First-principles data

## MgCoF6 (R-3)
r2SCAN+U results
Mg-projected mean phonon frequency: 316 cm⁻¹
Co-projected mean phonon frequency: 393 cm⁻¹
F-projected mean phonon frequency: 337 cm⁻¹

## BaAlF6 (R-3m, rhombohedral)
r²SCAN results
1D u_rms(Ba) at 298 K: 0.112 Å
1D u_rms(Al) at 298 K: 0.102 Å
1D u_rms(F) at 298 K: 0.144 Å

## CoPd7 (I4/mmm, tetragonal)
GGA-PBEsol results
majority-spin plasma energy: 4.5 eV
EPC constant λ (majority spin): 0.13
electron–phonon transport coupling constant λ_tr for majority-spin carriers: 0.14
Drude plasma energy ħω_p in the minority-spin channel: 3.4 eV
minority-spin density of states at the Fermi level: 1.15 per eV per atom
EPC constant λ for minority-spin electrons: 0.43

## Zr3InN (Cmcm, orthorhombic)
r²SCAN results
electrical resistivity along the a axis at 300 K: 17 μΩ·cm
b-axis resistivity at 300 K: 92 μΩ·cm
electrical resistivity along the c axis at 300 K: 49 μΩ·cm

## BaLaZnNbO6 (P1, triclinic)
r²SCAN results
gravimetric heat capacity at constant volume (298 K): 0.388 J/g·K

## CaZnOS (P63mc, hexagonal), conduction-band electrons
r2SCAN + SOC results
maximum power factor per unit relaxation time (PF/τ) at 300 K: 2.2 ×10¹⁰ W/(m K² s)
maximum power factor per unit relaxation time (PF/τ) at 600 K: 6.0 ×10¹⁰ W/(m K² s)
maximum power factor per unit relaxation time (PF/τ) at 900 K: 11 ×10¹⁰ W/(m K² s)

## NdP3O9 (C2221, orthorhombic)
r²SCAN results
maximum phonon frequency: 1370 cm⁻¹
highest LO phonon frequency at Γ: 1365 cm⁻¹
mean vibrational frequency: 521 cm⁻¹
Θ_D from the first moment of the phonon DOS: 1000 K
largest gap in the vibrational density of states (VDOS): 133 cm⁻¹
phonon zero-point energy E_ZP: 96.9 meV/atom

## RbCd(NO2)3 (R3, rhombohedral)
r²SCAN results
gravimetric heat capacity at constant volume (298 K): 0.585 J/g·K